Crystal	Case	Functional	Remark	Relative enthalpy ΔH at 298 K (isolated reactants taken as zero) [kJ/mol]
product adduct in the gas-phase ligand-exchange reaction of NiCl2 with AlI3 to give NiClI and AlClI2	in the S = 1 spin state	r2SCAN-D4//ωB97X-D3(BJ) (ωB97X-V for some structures)	not checked against measurements	-203.8